Q: What does PBE+D3(BJ) give for Sn3S5Se (P3m1, No. 156) (under uniaxial strain of -1% in the [11-20] direction)?
A: The calculated minimum direct energy gap is 1.191 eV.

Task: estimate the RPBE result for Sn2HfNbO6 (P4/mmm).
Answer: calculated band gap 0.00 eV

Task: estimate the r2SCAN+rVV10 result for PbSb (P4/mmm, No. 123) (remark: doubtful).
Answer: mean Fermi velocity ⟨vF⟩ 11.49 10⁵ m/s

Q: What does MACE-MPA-0 (machine-learned potential) give for RuBNP (P-6m2, No. 187) (remark: doubtful: it includes the strain energy of another functional's geometry)?
A: The E_f is 0.24 eV atom⁻¹.

Q: What does vdW-DF-cx give for NiAs-type NiTe (P63/mmc, No. 194)?
A: The lowest zone-center optical phonon frequency (negative if imaginary) is 101.3 1/cm.

Q: What does DFT (r2SCAN) give for NbTeF2 (P4/mmm, No. 123) (+3.6% isotropic strain within the (001) plane)?
A: The D(E) averaged from about 0.2 eV below to about 0.2 eV above EF is 0.688 states/eV per atom, the mean Fermi velocity ⟨vF⟩ is 3.976 10⁵ m/s, the strain-induced change in total energy is 35.92 meV/atom and the half-trace of the in-plane stress tensor (compression negative) is 6.760 GPa.

Task: estimate the DFT-PBEsol result for Ba2YTaO6 (Fm-3m, No. 225) (remark: without LO-TO splitting).
Answer: maximum zone-center phonon frequency (no LO-TO splitting) 825 1/cm

Task: estimate the GLLB-SC result for Zn3SSeTe (P3m1, No. 156) (-1.5% isotropic strain within the (0001) plane).
Answer: conduction-band effective mass 0.13 m_0